rhombohedral SrAl2Sb2O7 (R32, No. 155)
functional: r²SCAN
highest infrared-active longitudinal optical mode frequency: 1006 cm-1

spinel CdSc2S4
functional: r²SCAN
highest infrared-active longitudinal optical mode frequency: 389 cm-1

La2ZnTi3O10 (I-4m2)
functional: r²SCAN
highest infrared-active longitudinal optical mode frequency: 842 cm-1

triclinic ordered CaZr0.5Ti0.5GeO5 (P-1, No. 2)
functional: r²SCAN
highest infrared-active longitudinal optical mode frequency: 861 cm-1

monoclinic Bi2(SeO3)2(SeO4) (C2/c, No. 15)
functional: r²SCAN
highest infrared-active longitudinal optical mode frequency: 914 cm-1

orthorhombic Sm2ThS5 (Pnma, No. 62)
functional: r²SCAN
highest infrared-active longitudinal optical mode frequency: 351 cm-1

double perovskite LiLa2ReO6
functional: r²SCAN and HSE06
highest infrared-active longitudinal optical mode frequency: 691 cm-1

cubic Cs2KCuF6 (Fm-3m, No. 225)
functional: r²SCAN and HSE06
highest infrared-active longitudinal optical mode frequency: 509 cm-1

monoclinic ZrSeS2 (P21/m, No. 11)
functional: r²SCAN and r²SCAN+rVV10
highest infrared-active longitudinal optical mode frequency: 530 cm-1

Sr5(AsO4)3F (P63/m)
functional: r²SCAN
highest infrared-active longitudinal optical mode frequency: 877 cm-1

hexagonal K3ScSi2O7 (P63/mmc, No. 194)
functional: r²SCAN
highest infrared-active longitudinal optical mode frequency: 1091 cm-1

BaNbVO6 (P3)
functional: r²SCAN
highest infrared-active longitudinal optical mode frequency: 836 cm-1

monoclinic Ca2HfWO6 (P21/c, No. 14)
functional: r²SCAN+U and HSE06
highest infrared-active longitudinal optical mode frequency: 726 cm-1

CuBr-IV
functional: r²SCAN and r²SCAN+rVV10
highest infrared-active longitudinal optical mode frequency: 186 cm-1
measured: CuBr (F-43m): zone-centre LO phonon 164 cm⁻¹ (from phonon structure interval of free-exciton excitation spectrum, low temperature, luminescence excitation spectrum)

stibnite Sb2S3
functional: r²SCAN and r²SCAN+rVV10
highest infrared-active longitudinal optical mode frequency: 345 cm-1

ZnTa2O6 (Pbcn)
functional: r²SCAN
highest infrared-active longitudinal optical mode frequency: 890 cm-1